First-principles data

SCAN predicts that TiC in P-6m2 (remark: doubtful) has an average Fermi velocity of 2.479 10⁵ m/s.